Computed values

With rVV10, we obtain for an ultrathin sheet of HfVS2Se2 (Pm, monoclinic) (2L) (remark: doubtful) a vacuum work function of 5.8 eV. With PBEsol, we obtain for thallium-site bismuth in TlTe (C2/c, monoclinic) (substituted fraction x = 1/16) an electronic DOS in a window of about ±0.4 eV centered on the Fermi energy of 0.220 states/eV per atom. With MS2, we obtain for MgZnPt6 (Fm-3m, cubic) an electronic DOS in a window of about ±0.4 eV centered on the Fermi energy of 0.718 states/eV per atom. With r²SCAN, we obtain for strontium-site magnesium in orthorhombic SrSnO3 (Pnma, orthorhombic) (substituted fraction x = 1/8) a lattice parameter a of 5.684 angstrom, a unit-cell parameter b of 8.079 angstrom, a unit-cell parameter c of 5.671 angstrom, an avg. dopant–NN distance (8 neighbors) of 2.604 angstrom and a change in average atomic volume of -1.770 %. With PBEsol, we obtain for La3Al3Ga (Imm2, orthorhombic) a formation energy of -0.4 eV per atom. With SevenNet-0 (machine-learned potential), we obtain for the (100) surface plane of LuBiO4 (P21/c, monoclinic) (7.6 Å slab) a surface energy σ of 0.9 J/m2. Calculations on the (100) surface plane of Mg3ZnO4 (P4/nmm, tetragonal) (4.5 Å slab) with HISS yield a theoretical lowest direct bandgap of 2.459 eV. With PET-MAD-S 1.6+D3(BJ) (machine-learned potential), we obtain for Fr2KYBr6 (Fm-3m, cubic) (remark: without LO-TO splitting) a highest-frequency Γ mode without LO–TO splitting of 197 cm-1.